Computed values

compound & space group & method & result \\
\hline
La2Se3 & R-3c & r2SCAN+rVV10 & zz component of the La electric-field-gradient tensor in its principal axis system 3.19 ×10²¹ V/m²; La quadrupolar asymmetry parameter η$_Q$ 0.00; absolute value of eQV_zz/h at the lanthanum nucleus 15.9 MHz; highest-frequency La NQR line 3.41 MHz; zz component of the Se electric-field-gradient tensor in its principal axis system -2.59 ×10²¹ V/m²; Se quadrupolar asymmetry parameter η$_Q$ 0.09 \\
Nb2IrGa3 & P63/mmc & DFT (r2SCAN) & small-sphere absorption in water over the 400–700 nm range 12 μm²/μm³; small-sphere absorption in water over the 700–1350 nm range 5.0 μm²/μm³ \\
PdClF$_2$ & P1, no. 1 & r2SCAN shifted to the HSE06 gap & RI (long-wavelength limit) 2.75; electronic contribution to the dielectric constant 7.57; optical constant n at 589 nm 3.69; double refraction at long wavelengths 0.514; optical anisotropy Δn (589 nm) 1.561; energy at which direct absorption first reaches 1 per micrometre 1.65 eV \\
Mg5Bi & R32 & DFT (r2SCAN) & shortest Mg–Mg distance 3.20 Å; first-neighbor distance r(Mg–Bi) 3.22 Å \\